First-principles data

r²SCAN run on La4GeTe3 (space group I4/mmm), (1 0 1) surface finished: surface energy γ = 0.67 J/m²
r²SCAN run on Al2Fe5Si (space group I4/mmm), (1 1 4) surface finished: surface energy γ = 1.79 J/m²
r2SCAN+rVV10 run on GdPdSi3 (space group I4mm), (110) surface finished: surface energy γ = 1.30 J/m²
r²SCAN run on Ni2Co2MgY (space group Imm2), (1 1 2) surface finished: surface energy γ = 1.87 J/m²
r²SCAN run on InNi2PbO6 (space group R3), (10-14) surface finished: surface energy γ = 1.22 J/m²
r²SCAN run on Mg3Ir2P2 (space group C2/m), (100) surface finished: surface energy γ = 0.75 J/m²
r²SCAN run on Zr2Si (space group I4/mcm), (1 1 1) surface finished: surface energy γ = 2.20 J/m²
r²SCAN run on anti-NiAs-type NbN, (20-23) surface finished: surface energy γ = 2.66 J/m²
r²SCAN run on SnCdCuAgS4 (space group I-4), (1 1 2) surface (remark: may be polar) finished: surface energy γ = 0.53 J/m²
r2SCAN+rVV10 run on TlSb3S5 (space group P21/c), (10-1) surface finished: surface energy γ = 0.28 J/m²
r2SCAN+rVV10 run on Al2BiP (space group I-42d), (211) surface finished: surface energy γ = 0.87 J/m²
r²SCAN run on SnY5Te4 (space group I4/m), (0 0 1) surface finished: surface energy γ = 0.48 J/m²
r²SCAN run on ZnCd4Te5 (space group R3m), (11-26) surface finished: surface energy γ = 0.40 J/m²
r²SCAN run on Fe3MnMg2 (space group P6_3/mmc), (10-10) surface finished: surface energy γ = 1.54 J/m²
r²SCAN run on PdTiZr (space group Amm2), (3 1 1) surface finished: surface energy γ = 1.81 J/m²
r²SCAN run on CuSmSb2 (space group P4/nmm), (1 0 2) surface finished: surface energy γ = 0.75 J/m²
r2SCAN+rVV10 run on BiSnLa (space group Cmcm), (1 3 1) surface finished: surface energy γ = 0.90 J/m²
r2SCAN+rVV10 run on 1T-MoS2 (space group P-3m1), (01-11) surface (remark: perhaps lowered by a distortion) finished: surface energy γ = 0.30 J/m²
r²SCAN run on LiMg6 (space group P63/m), (21-31) surface finished: surface energy γ = 0.72 J/m²
r²SCAN run on Hf2Y3N4 (space group C2/m), (0 0 1) surface finished: surface energy γ = 1.94 J/m²
r²SCAN run on SnCa3F2 (space group Cmcm), (1 3 1) surface finished: surface energy γ = 0.70 J/m²
r²SCAN run on Sn5Te6 (space group C2/m), (11-1) surface finished: surface energy γ = 0.21 J/m²
r²SCAN run on PdMg2 (space group Fd-3m), (3 3 1) surface finished: surface energy γ = 1.11 J/m²
r²SCAN run on Rh4Mn (space group I4/m), (1 1 0) surface finished: surface energy γ = 2.51 J/m²